Relaxed structures from a DFT study of the reaction Al-N-H* + TaCl5 → Al-N-TaCl4* + HCl (next cycle's ligand exchange; following N-H* + AlMe3 → N-AlMe2* + CH4 and then N-AlMe2* + NH3 → N-AlMe(NH2)* + CH4 and then N-AlMe(NH2)* + NH3 → N-Al(NH2)2* + CH4; the grafted Al is bonded to one N and two NH2 of the surface) on β-Si3N4(0001) with 6.0 NH2 and 6.0 NH per nm²

They can include metastable forms, forms that only their symmetry keeps from distorting, and reference structures, such as a clean host or a free molecule. Many lattices were held, and may come from another functional. Learned potentials proposed many of the starting structures, and made any amorphous part.

A slab (1 Al, 5 Cl, 48 H, 71 N, 45 Si and 1 Ta atoms), relaxed in r2SCAN+rVV10 with the first 60 atoms held:
171
Lattice="13.1581 0 0 -6.5791 11.3953 0 0 0 27.5" pbc="T T F"
H 10.907 0.976 6
H 6.859 1.361 6
H 1.971 1.461 6
H 4.328 4.775 6
H 0.28 5.159 6
H 8.55 5.26 6
H -2.251 8.573 6
H 6.859 8.958 6
H 1.971 9.058 6
H 4.546 1.866 6.36
H -0.657 2.727 6.36
H 9.268 3.005 6.359
H -2.033 5.664 6.36
H 5.922 6.525 6.36
H 2.69 6.803 6.359
H 4.546 9.463 6.36
H -0.657 10.323 6.36
H -3.89 10.602 6.359
N 8.772 0 7.197
Si 10.487 0.212 7.197
Si 7.731 1.378 7.197
Si 1.52 2.207 7.197
N -0.203 2.392 7.197
N 4.609 2.426 7.197
N 8.752 2.779 7.197
N 2.193 3.798 7.197
Si 3.908 4.011 7.197
Si 1.152 5.177 7.197
Si 8.099 6.006 7.197
N -1.97 6.225 7.197
N 6.376 6.19 7.197
N 2.173 6.577 7.197
N -4.386 7.597 7.197
Si -2.672 7.809 7.197
Si 7.731 8.975 7.197
Si 1.52 9.804 7.197
N -0.203 9.989 7.197
N 4.609 10.023 7.197
N -4.406 10.375 7.197
N 4.386 0 8.649
N 10.985 1.02 8.649
N 1.97 1.372 8.649
N 6.782 1.406 8.649
Si 5.059 1.591 8.649
Si -1.152 2.42 8.649
Si 9.251 3.586 8.649
N -2.193 3.798 8.649
N 4.406 4.818 8.649
N 0.203 5.205 8.649
N 8.549 5.171 8.649
Si -1.52 5.39 8.649
Si 5.427 6.218 8.649
Si 2.672 7.384 8.649
N 4.386 7.597 8.649
N -2.173 8.617 8.649
N 1.97 8.969 8.649
N 6.782 9.003 8.649
Si 5.059 9.188 8.649
Si -1.152 10.017 8.649
Si -3.908 11.183 8.649
N 8.774 0.002 10.116
Si 10.492 0.207 10.093
Si 7.738 1.391 10.099
Si 1.51 2.206 10.099
N -0.217 2.397 10.093
N 4.613 2.405 10.09
N 8.761 2.797 10.106
N 2.19 3.797 10.115
Si 3.911 3.995 10.104
Si 1.159 5.185 10.101
Si 8.089 6.012 10.104
N -1.963 6.214 10.095
N 6.362 6.193 10.097
N 2.182 6.588 10.092
N -4.387 7.603 10.13
Si -2.665 7.799 10.104
Si 7.734 8.988 10.098
Si 1.507 9.81 10.089
N -0.218 9.977 10.1
N 4.613 10.016 10.099
N -4.404 10.388 10.099
N 10.982 1.026 11.544
N 1.954 1.372 11.546
N 6.791 1.384 11.539
Si 5.072 1.555 11.539
Si 5.405 6.197 11.549
Si 2.675 7.397 11.543
N 1.979 8.979 11.534
N 6.775 9.005 11.544
Si -1.154 2.423 11.553
Si 9.246 3.621 11.562
N 4.399 4.798 11.556
N 0.222 5.239 11.558
N 8.55 5.204 11.565
Si -1.497 5.401 11.562
N -2.171 8.591 11.566
Si 5.056 9.207 11.577
Si -1.151 9.984 11.574
Si -3.924 11.19 11.569
N -2.186 3.811 11.659
N 4.386 7.602 11.653
N -2.196 11.361 11.658
N -0.145 2.416 12.946
N 4.562 2.406 12.904
N 8.706 2.756 12.932
N 6.41 6.207 12.924
N -2.023 6.265 12.944
N 2.182 6.55 12.948
Si 10.472 0.194 12.969
Si 7.696 1.38 13.021
Si 1.569 2.221 13.012
Si 3.92 3.972 13.027
Si 1.161 5.173 13.021
Si 8.093 6.017 13.035
Si -2.696 7.833 13.034
Si 7.691 8.949 12.994
Si 1.584 9.835 12.972
N -0.12 9.973 12.962
N 4.569 10.046 12.983
N -4.469 10.332 12.958
N 8.778 0.032 13.13
N 2.202 3.817 13.113
N 8.751 7.608 13.184
H 4.142 1.785 13.6
H -0.439 3.142 13.607
H 2.929 6.564 13.643
H -0.437 10.686 13.628
H -2.332 5.617 13.664
H -3.727 10.309 13.66
H 9.016 3.167 13.806
H 5.888 6.435 13.764
H 12.042 1.266 14.242
H 10.635 2.032 14.327
N 11.037 1.095 14.422
N 6.708 1.256 14.409
N 2.199 1.435 14.4
N 0.179 5.094 14.419
N -2.274 8.743 14.429
N 2.276 9.036 14.405
N 6.619 8.982 14.449
N 4.481 4.527 14.538
N 8.554 5.228 14.488
H 1.911 8.088 14.492
H 5.974 1.934 14.556
H -0.476 5.825 14.648
H -1.308 8.987 14.588
Al 4.446 9.062 14.553
H 1.798 0.55 14.671
H 5.48 4.397 14.656
H 8.073 4.425 14.864
H 4.255 5.468 14.854
H 6.786 9.888 14.911
H 7.001 8.299 15.104
H 2.242 2.037 15.215
H 0.54 4.631 15.241
H 8.966 5.767 15.235
H 1.967 9.579 15.221
H 7.198 1.038 15.271
N 4.368 7.362 15.273
H -2.757 8.528 15.291
H 5.164 7.063 15.829
H 3.558 7.188 15.862
N 4.43 10.118 16.2
Cl 9.258 2.658 16.43
Cl 0.149 0.147 16.528
Ta 10.874 0.865 16.661
Cl -0.959 2.883 16.741
H 3.665 9.694 16.722
H 5.286 9.821 16.667
Cl 1.997 11.222 16.839
Cl 11.001 0.581 18.931

A slab (1 Al, 5 Cl, 48 H, 71 N, 45 Si and 1 Ta atoms), relaxed in r2SCAN+rVV10 with the first 60 atoms held:
171
Lattice="13.1581 0 0 -6.5791 11.3953 0 0 0 27.5" pbc="T T F"
H 10.907 0.976 6
H 6.859 1.361 6
H 1.971 1.461 6
H 4.328 4.775 6
H 0.28 5.159 6
H 8.55 5.26 6
H -2.251 8.573 6
H 6.859 8.958 6
H 1.971 9.058 6
H 4.546 1.866 6.36
H -0.657 2.727 6.36
H 9.268 3.005 6.359
H -2.033 5.664 6.36
H 5.922 6.525 6.36
H 2.69 6.803 6.359
H 4.546 9.463 6.36
H -0.657 10.323 6.36
H -3.89 10.602 6.359
N 8.772 0 7.197
Si 10.487 0.212 7.197
Si 7.731 1.378 7.197
Si 1.52 2.207 7.197
N -0.203 2.392 7.197
N 4.609 2.426 7.197
N 8.752 2.779 7.197
N 2.193 3.798 7.197
Si 3.908 4.011 7.197
Si 1.152 5.177 7.197
Si 8.099 6.006 7.197
N -1.97 6.225 7.197
N 6.376 6.19 7.197
N 2.173 6.577 7.197
N -4.386 7.597 7.197
Si -2.672 7.809 7.197
Si 7.731 8.975 7.197
Si 1.52 9.804 7.197
N -0.203 9.989 7.197
N 4.609 10.023 7.197
N -4.406 10.375 7.197
N 4.386 0 8.649
N 10.985 1.02 8.649
N 1.97 1.372 8.649
N 6.782 1.406 8.649
Si 5.059 1.591 8.649
Si -1.152 2.42 8.649
Si 9.251 3.586 8.649
N -2.193 3.798 8.649
N 4.406 4.818 8.649
N 0.203 5.205 8.649
N 8.549 5.171 8.649
Si -1.52 5.39 8.649
Si 5.427 6.218 8.649
Si 2.672 7.384 8.649
N 4.386 7.597 8.649
N -2.173 8.617 8.649
N 1.97 8.969 8.649
N 6.782 9.003 8.649
Si 5.059 9.188 8.649
Si -1.152 10.017 8.649
Si -3.908 11.183 8.649
N 8.776 0.002 10.119
Si 10.494 0.204 10.095
Si 7.737 1.389 10.102
Si 1.512 2.205 10.1
N -0.215 2.4 10.09
N 4.616 2.405 10.093
N 8.762 2.796 10.106
N 2.193 3.795 10.119
Si 3.915 3.994 10.105
Si 1.161 5.183 10.096
Si 8.089 6.011 10.105
N -1.965 6.216 10.094
N 6.363 6.191 10.097
N 2.186 6.583 10.085
N -4.39 7.603 10.132
Si -2.669 7.803 10.106
Si 7.731 8.989 10.103
Si 1.505 9.811 10.085
N -0.22 9.98 10.098
N 4.618 10.015 10.105
N -4.404 10.388 10.099
N 10.988 1.026 11.545
N 1.95 1.367 11.549
N 6.797 1.383 11.544
Si 5.08 1.559 11.547
Si -1.157 2.43 11.543
Si 2.685 7.399 11.527
N 1.979 8.976 11.52
Si 9.242 3.615 11.564
N 4.404 4.799 11.556
N 0.22 5.235 11.55
N 8.547 5.2 11.569
Si -1.502 5.404 11.559
Si 5.412 6.198 11.553
N -2.178 8.596 11.566
N 6.778 9.012 11.553
Si 5.059 9.21 11.592
Si -1.153 9.987 11.572
Si -3.921 11.187 11.57
N -2.19 3.813 11.657
N 4.393 7.603 11.654
N -2.196 11.368 11.66
N -0.141 2.443 12.938
N 4.569 2.42 12.911
N 8.706 2.747 12.937
N 6.417 6.205 12.933
N -2.019 6.269 12.942
N 2.215 6.517 12.916
N -0.122 9.964 12.947
Si 10.474 0.2 12.975
Si 7.69 1.369 13.042
Si 1.573 2.22 13.011
Si 3.921 3.983 13.03
Si 1.167 5.168 13.002
Si 8.102 6.018 13.036
Si -2.687 7.841 13.044
Si 7.689 8.95 13.01
Si 1.578 9.825 12.965
N 4.556 10.045 12.997
N -4.46 10.329 12.962
N 2.204 3.813 13.122
N 8.781 0.024 13.154
N 8.756 7.607 13.194
H 4.172 1.798 13.616
H -0.415 3.206 13.569
H 2.975 6.507 13.596
H -3.703 10.289 13.649
H -2.3 5.627 13.677
H -0.467 10.603 13.667
H 8.962 3.213 13.801
H 5.912 6.521 13.755
H 12.068 1.405 14.071
H 1.944 7.958 14.228
H 10.616 2.047 14.303
N 2.237 8.932 14.328
N 11.102 1.147 14.386
N 6.723 1.269 14.428
N 2.169 1.429 14.407
N 0.181 5.123 14.403
N -2.279 8.736 14.449
N 6.613 8.982 14.447
N 4.473 4.572 14.535
N 8.578 5.194 14.487
H 1.843 0.505 14.64
H 5.965 1.898 14.63
H 5.474 4.458 14.645
H -0.43 5.901 14.609
Al 4.256 9.101 14.579
H -1.326 8.961 14.702
H 7.985 4.471 14.874
H 4.241 5.508 14.865
H 6.717 9.906 14.874
H 7.005 8.345 15.14
H 7.008 0.694 15.22
H 2.217 2.01 15.236
H 0.626 4.774 15.241
H 8.921 5.781 15.235
H 1.744 9.3 15.184
H -2.841 8.571 15.272
N 4.356 7.449 15.384
H 5.178 7.194 15.919
H 3.558 7.232 15.977
N 3.997 10.357 16.096
H 2.951 10.388 16.254
Cl 9.11 1.898 16.537
Ta 11.188 0.92 16.615
Cl -0.885 2.989 16.622
Cl -6.371 11.354 16.615
Cl 0.855 10.241 16.681
H 4.313 9.784 16.883
Cl 10.943 0.5 18.856

A slab (1 Al, 5 Cl, 48 H, 71 N, 45 Si and 1 Ta atoms), relaxed in r2SCAN+rVV10 with the first 60 atoms held:
171
Lattice="13.1581 0 0 -6.5791 11.3953 0 0 0 27.5" pbc="T T F"
H 10.907 0.976 6
H 6.859 1.361 6
H 1.971 1.461 6
H 4.328 4.775 6
H 0.28 5.159 6
H 8.55 5.26 6
H -2.251 8.573 6
H 6.859 8.958 6
H 1.971 9.058 6
H 4.546 1.866 6.36
H -0.657 2.727 6.36
H 9.268 3.005 6.359
H -2.033 5.664 6.36
H 5.922 6.525 6.36
H 2.69 6.803 6.359
H 4.546 9.463 6.36
H -0.657 10.323 6.36
H -3.89 10.602 6.359
N 8.772 0 7.197
Si 10.487 0.212 7.197
Si 7.731 1.378 7.197
Si 1.52 2.207 7.197
N -0.203 2.392 7.197
N 4.609 2.426 7.197
N 8.752 2.779 7.197
N 2.193 3.798 7.197
Si 3.908 4.011 7.197
Si 1.152 5.177 7.197
Si 8.099 6.006 7.197
N -1.97 6.225 7.197
N 6.376 6.19 7.197
N 2.173 6.577 7.197
N -4.386 7.597 7.197
Si -2.672 7.809 7.197
Si 7.731 8.975 7.197
Si 1.52 9.804 7.197
N -0.203 9.989 7.197
N 4.609 10.023 7.197
N -4.406 10.375 7.197
N 4.386 0 8.649
N 10.985 1.02 8.649
N 1.97 1.372 8.649
N 6.782 1.406 8.649
Si 5.059 1.591 8.649
Si -1.152 2.42 8.649
Si 9.251 3.586 8.649
N -2.193 3.798 8.649
N 4.406 4.818 8.649
N 0.203 5.205 8.649
N 8.549 5.171 8.649
Si -1.52 5.39 8.649
Si 5.427 6.218 8.649
Si 2.672 7.384 8.649
N 4.386 7.597 8.649
N -2.173 8.617 8.649
N 1.97 8.969 8.649
N 6.782 9.003 8.649
Si 5.059 9.188 8.649
Si -1.152 10.017 8.649
Si -3.908 11.183 8.649
N 8.775 0.003 10.121
Si 10.495 0.206 10.098
Si 7.738 1.39 10.098
Si 1.509 2.207 10.099
N -0.217 2.399 10.091
N 4.613 2.405 10.09
N 8.76 2.797 10.106
N 2.19 3.797 10.118
Si 3.912 3.995 10.104
Si 1.159 5.187 10.1
Si 8.089 6.012 10.104
N -1.963 6.215 10.095
N 6.364 6.192 10.097
N 2.183 6.588 10.09
N -4.387 7.603 10.132
Si -2.666 7.8 10.104
Si 7.732 8.988 10.102
Si 1.507 9.81 10.09
N -0.219 9.978 10.099
N 4.616 10.015 10.098
N -4.404 10.388 10.099
N 10.985 1.024 11.55
N 1.951 1.371 11.547
N 6.792 1.387 11.54
Si 5.072 1.557 11.539
Si -1.158 2.426 11.549
Si 5.409 6.197 11.55
Si 2.679 7.4 11.538
N 1.977 8.98 11.534
Si 9.246 3.62 11.561
N 4.404 4.796 11.556
N 0.223 5.243 11.557
N 8.547 5.202 11.567
Si -1.497 5.402 11.561
N 4.39 7.6 11.645
N -2.173 8.592 11.566
N 6.778 9.008 11.551
Si 5.056 9.205 11.578
Si -1.152 9.986 11.573
Si -3.924 11.189 11.569
N -2.189 3.813 11.655
N -2.197 11.364 11.657
N -0.141 2.442 12.937
N 4.555 2.409 12.904
N 8.705 2.756 12.934
N 6.412 6.207 12.93
N -2.027 6.264 12.943
N 2.198 6.543 12.937
Si 10.485 0.194 12.988
Si 7.699 1.377 13.02
Si 1.569 2.228 13.007
Si 3.921 3.979 13.028
Si 1.166 5.178 13.018
Si 8.096 6.014 13.036
Si -2.696 7.834 13.035
Si 7.688 8.952 13.008
Si 1.581 9.837 12.974
N -0.122 9.982 12.956
N 4.555 10.034 12.976
N -4.461 10.329 12.961
N 2.204 3.821 13.119
N 8.783 0.033 13.156
N 8.75 7.605 13.197
H 4.121 1.789 13.591
H -0.43 3.183 13.584
H 2.944 6.557 13.633
H -0.447 10.684 13.629
H -2.336 5.616 13.664
H -3.709 10.291 13.652
H 9.042 3.166 13.797
H 5.893 6.477 13.76
H 12.07 1.372 14.127
N 11.111 1.086 14.415
N 6.682 1.261 14.391
N 2.185 1.434 14.394
H 10.633 1.989 14.442
N 0.187 5.12 14.415
H 1.883 8.035 14.406
N -2.272 8.742 14.431
N 2.24 8.99 14.383
H 5.935 1.932 14.507
N 4.487 4.543 14.535
N 8.577 5.198 14.485
N 6.619 8.992 14.461
H 1.84 0.517 14.631
H 5.488 4.425 14.637
H -0.478 5.846 14.631
H -1.305 8.979 14.602
Al 4.392 9.084 14.565
H 8.031 4.43 14.851
H 4.262 5.486 14.853
H 6.764 9.893 14.929
H 6.989 8.314 15.127
H 2.215 2.014 15.225
H 0.527 4.649 15.241
H 8.889 5.785 15.247
H 1.915 9.459 15.233
H 7.157 1.071 15.263
N 4.363 7.392 15.307
H -2.757 8.513 15.288
H 5.16 7.121 15.875
H 3.549 7.203 15.887
N 4.271 10.296 16.004
Cl -1.149 2.947 16.56
Cl 0.42 0.12 16.735
Ta 11.262 0.64 16.654
Cl 9.02 1.607 16.687
H 4.111 9.73 16.847
H 1.454 11.195 17.194
Cl 0.831 10.05 17.352
Cl 10.988 0.251 18.907

A slab (1 Al, 5 Cl, 48 H, 71 N, 45 Si and 1 Ta atoms), relaxed in r2SCAN+rVV10 with the first 60 atoms held:
171
Lattice="13.1581 0 0 -6.5791 11.3953 0 0 0 27.5" pbc="T T F"
H 10.907 0.976 6
H 6.859 1.361 6
H 1.971 1.461 6
H 4.328 4.775 6
H 0.28 5.159 6
H 8.55 5.26 6
H -2.251 8.573 6
H 6.859 8.958 6
H 1.971 9.058 6
H 4.546 1.866 6.36
H -0.657 2.727 6.36
H 9.268 3.005 6.359
H -2.033 5.664 6.36
H 5.922 6.525 6.36
H 2.69 6.803 6.359
H 4.546 9.463 6.36
H -0.657 10.323 6.36
H -3.89 10.602 6.359
N 8.772 0 7.197
Si 10.487 0.212 7.197
Si 7.731 1.378 7.197
Si 1.52 2.207 7.197
N -0.203 2.392 7.197
N 4.609 2.426 7.197
N 8.752 2.779 7.197
N 2.193 3.798 7.197
Si 3.908 4.011 7.197
Si 1.152 5.177 7.197
Si 8.099 6.006 7.197
N -1.97 6.225 7.197
N 6.376 6.19 7.197
N 2.173 6.577 7.197
N -4.386 7.597 7.197
Si -2.672 7.809 7.197
Si 7.731 8.975 7.197
Si 1.52 9.804 7.197
N -0.203 9.989 7.197
N 4.609 10.023 7.197
N -4.406 10.375 7.197
N 4.386 0 8.649
N 10.985 1.02 8.649
N 1.97 1.372 8.649
N 6.782 1.406 8.649
Si 5.059 1.591 8.649
Si -1.152 2.42 8.649
Si 9.251 3.586 8.649
N -2.193 3.798 8.649
N 4.406 4.818 8.649
N 0.203 5.205 8.649
N 8.549 5.171 8.649
Si -1.52 5.39 8.649
Si 5.427 6.218 8.649
Si 2.672 7.384 8.649
N 4.386 7.597 8.649
N -2.173 8.617 8.649
N 1.97 8.969 8.649
N 6.782 9.003 8.649
Si 5.059 9.188 8.649
Si -1.152 10.017 8.649
Si -3.908 11.183 8.649
Si 10.491 0.203 10.091
Si 7.737 1.385 10.1
Si 1.506 2.205 10.102
N -0.217 2.398 10.089
N 4.613 2.404 10.092
N 8.753 2.794 10.099
N 2.191 3.796 10.123
Si 3.911 3.993 10.093
Si 1.158 5.187 10.103
Si 8.09 6.017 10.101
N -1.964 6.218 10.092
N 6.362 6.2 10.1
N 2.185 6.59 10.096
N -4.386 7.608 10.13
Si -2.664 7.803 10.105
Si 7.731 8.99 10.101
Si 1.509 9.806 10.095
N -0.217 9.974 10.102
N 4.612 10.01 10.1
N -4.401 10.389 10.099
N 2.193 11.394 10.117
N 10.975 1.028 11.523
N 6.79 1.381 11.545
Si 5.075 1.559 11.543
Si -1.167 2.421 11.544
Si 9.242 3.618 11.549
N 4.406 4.805 11.535
N 1.979 8.979 11.547
N 1.954 1.367 11.554
N -2.196 3.811 11.642
N 0.212 5.234 11.554
N 8.554 5.205 11.554
Si -1.508 5.397 11.556
Si 5.414 6.208 11.558
Si 2.673 7.396 11.554
N -2.166 8.591 11.57
N 6.778 9.011 11.553
Si 5.053 9.224 11.593
Si -1.142 9.983 11.58
Si -3.914 11.189 11.567
N 4.388 7.606 11.686
N -2.188 11.365 11.665
N -0.147 2.447 12.917
N 4.562 2.428 12.908
N 8.681 2.777 12.92
N 6.426 6.194 12.936
N -2.025 6.256 12.945
N 2.169 6.536 12.947
Si 10.487 0.242 12.99
Si 7.705 1.387 13.021
Si 1.546 2.217 13.011
Si 3.896 3.993 12.976
Si 1.138 5.165 13.02
Si 8.115 6.007 13.027
Si -2.69 7.827 13.036
Si 7.706 8.95 12.996
Si 1.598 9.84 12.992
N -0.113 9.973 12.971
N 4.565 10.066 12.989
N -4.435 10.324 12.959
N 8.778 0.042 13.148
N 2.193 3.808 13.132
N 8.757 7.603 13.181
H 4.152 1.812 13.611
H -0.451 3.165 13.581
H 2.935 6.444 13.611
H -3.662 10.246 13.625
H -0.452 10.663 13.646
H -2.35 5.609 13.661
H 8.993 3.23 13.771
H 5.966 6.525 13.779
H 11.945 1.456 14.31
N 10.989 1.122 14.405
N 6.733 1.309 14.438
N 2.119 1.422 14.423
N 4.373 4.813 14.395
N 0.153 5.074 14.432
N -2.281 8.735 14.439
N 2.298 9.021 14.416
N 6.651 9.055 14.449
N 8.612 5.18 14.472
H 2.015 8.042 14.471
H 1.889 0.456 14.595
H 10.411 1.923 14.626
H 6.034 2.023 14.589
H -0.474 5.85 14.597
H -1.309 8.938 14.623
Al 4.489 9.064 14.578
H 5.344 4.754 14.678
H 6.81 9.997 14.81
H 7.93 4.53 14.85
H 4.338 6.576 14.969
H 3.804 4.577 15.207
H 8.825 5.826 15.226
H 6.965 8.433 15.198
H 7.216 1.087 15.299
H 2.138 1.969 15.274
H 0.691 4.888 15.274
H -2.774 8.487 15.288
H 1.966 9.451 15.281
N 4.489 7.453 15.505
H 4.442 11.306 15.668
N 4.494 10.332 16.048
H 5.321 10.21 16.637
H 3.722 10.145 16.695
Cl 6.181 5.183 16.956
Cl 2.796 5.303 17.126
Ta 4.566 6.91 17.389
Cl 6.394 8.462 17.742
Cl 2.888 8.531 18
Cl 4.714 6.381 19.694

A slab (1 Al, 5 Cl, 48 H, 71 N, 45 Si and 1 Ta atoms), relaxed in r2SCAN+rVV10 with the first 60 atoms held:
171
Lattice="13.1581 0 0 -6.5791 11.3953 0 0 0 27.5" pbc="T T F"
H 10.907 0.976 6
H 6.859 1.361 6
H 1.971 1.461 6
H 4.328 4.775 6
H 0.28 5.159 6
H 8.55 5.26 6
H -2.251 8.573 6
H 6.859 8.958 6
H 1.971 9.058 6
H 4.546 1.866 6.36
H -0.657 2.727 6.36
H 9.268 3.005 6.359
H -2.033 5.664 6.36
H 5.922 6.525 6.36
H 2.69 6.803 6.359
H 4.546 9.463 6.36
H -0.657 10.323 6.36
H -3.89 10.602 6.359
N 8.772 0 7.197
Si 10.487 0.212 7.197
Si 7.731 1.378 7.197
Si 1.52 2.207 7.197
N -0.203 2.392 7.197
N 4.609 2.426 7.197
N 8.752 2.779 7.197
N 2.193 3.798 7.197
Si 3.908 4.011 7.197
Si 1.152 5.177 7.197
Si 8.099 6.006 7.197
N -1.97 6.225 7.197
N 6.376 6.19 7.197
N 2.173 6.577 7.197
N -4.386 7.597 7.197
Si -2.672 7.809 7.197
Si 7.731 8.975 7.197
Si 1.52 9.804 7.197
N -0.203 9.989 7.197
N 4.609 10.023 7.197
N -4.406 10.375 7.197
N 4.386 0 8.649
N 10.985 1.02 8.649
N 1.97 1.372 8.649
N 6.782 1.406 8.649
Si 5.059 1.591 8.649
Si -1.152 2.42 8.649
Si 9.251 3.586 8.649
N -2.193 3.798 8.649
N 4.406 4.818 8.649
N 0.203 5.205 8.649
N 8.549 5.171 8.649
Si -1.52 5.39 8.649
Si 5.427 6.218 8.649
Si 2.672 7.384 8.649
N 4.386 7.597 8.649
N -2.173 8.617 8.649
N 1.97 8.969 8.649
N 6.782 9.003 8.649
Si 5.059 9.188 8.649
Si -1.152 10.017 8.649
Si -3.908 11.183 8.649
N 8.774 0.003 10.125
Si 10.496 0.205 10.098
Si 7.74 1.391 10.099
Si 1.508 2.207 10.101
N -0.217 2.399 10.091
N 4.614 2.405 10.092
N 8.757 2.798 10.096
N 2.192 3.797 10.121
Si 3.913 3.996 10.107
Si 1.159 5.186 10.102
Si 8.087 6.013 10.1
N -1.96 6.213 10.097
N 6.362 6.193 10.097
N 2.182 6.589 10.094
N -4.386 7.603 10.132
Si -2.664 7.798 10.105
Si 7.733 8.988 10.097
Si 1.51 9.809 10.093
N -0.217 9.977 10.099
N 4.611 10.012 10.097
N -4.403 10.388 10.097
N 10.992 1.016 11.542
N 1.956 1.371 11.549
N 6.796 1.403 11.548
Si 5.073 1.555 11.54
Si 9.248 3.62 11.548
Si 2.677 7.398 11.546
N 1.977 8.98 11.543
N 6.776 9.006 11.543
Si -1.157 2.416 11.554
N 4.41 4.791 11.563
N 0.224 5.24 11.562
N 8.544 5.197 11.556
Si -1.498 5.398 11.565
Si 5.409 6.199 11.553
N 4.388 7.6 11.645
N -2.168 8.588 11.568
Si 5.051 9.209 11.579
Si -1.15 9.983 11.57
Si -3.921 11.19 11.565
N -2.189 3.808 11.656
N -2.193 11.362 11.653
N -0.137 2.442 12.93
N 4.567 2.395 12.915
N 8.72 2.76 12.928
N 6.419 6.219 12.927
Si 10.503 0.221 13.007
Si 7.715 1.379 13.015
Si 1.563 2.222 13.012
Si 3.934 3.967 13.037
Si 1.171 5.166 13.018
Si 8.103 6.002 13.029
N -2.021 6.257 12.951
N 2.197 6.541 12.951
Si -2.693 7.827 13.035
Si 7.701 8.943 12.985
Si 1.587 9.844 12.981
N -0.12 9.991 12.954
N 4.559 10.038 12.984
N -4.452 10.323 12.952
N 2.215 3.813 13.131
N 8.789 0.036 13.166
N 8.753 7.597 13.192
H 4.139 1.773 13.602
H 9.442 2.804 13.639
H -0.434 3.178 13.576
H -2.413 5.617 13.641
H 2.957 6.551 13.635
H -3.699 10.28 13.642
H -0.455 10.688 13.623
H 5.894 6.436 13.769
N 10.989 1.085 14.428
N 6.736 1.279 14.428
N 2.162 1.425 14.409
H 11.871 1.581 14.411
N 0.172 5.079 14.421
H 1.906 8.043 14.42
N -2.278 8.746 14.43
N 2.22 9.014 14.416
N 6.646 9.023 14.446
N 4.509 4.515 14.545
N 8.635 5.185 14.452
H 5.999 1.955 14.575
H 8.271 4.26 14.633
H 5.511 4.392 14.645
H -0.493 5.821 14.586
H -1.308 8.97 14.595
Al 4.558 9.05 14.566
H 1.82 0.51 14.655
H 6.812 9.954 14.845
H 4.292 5.465 14.854
H 10.312 1.525 15.034
H 2.252 2.009 15.23
N 4.367 7.335 15.21
H 7.026 8.4 15.162
H 1.826 9.46 15.243
H 7.213 1.051 15.29
H 0.65 4.808 15.271
H 8.641 5.746 15.295
H -2.763 8.511 15.285
H 4.65 11.134 15.708
H 5.137 7.087 15.83
H 3.551 7.258 15.812
N 4.496 10.195 16.126
H 3.512 10.213 16.39
Cl -5.976 11.316 16.967
Cl 6.669 8.145 17.605
Ta 5.46 10.143 18.085
Cl 10.859 0.741 18.448
Cl 3.628 8.822 18.671
Cl 6.394 10.283 20.185
